## Be4SnS4 (space group I4/m)
r2SCAN+rVV10 results
magnetization M: 0.00 Bohr magnetons per atom

## BaLa2MnO6 (space group Cmcm)
r2SCAN+U results
heat of formation: -3.11 eV per atom

## orthorhombic CuScTcS4 (space group Imm2)
DFT (r2SCAN) results
cell volume per atom: 18.5 A^3/atom

## 3R-AgScO2
DFT (r2SCAN) results
ρ_calc: 5.57 g/cm³
formation energy with respect to competing phases: -32 meV/atom
cohesive energy per atom: 5.64 eV per atom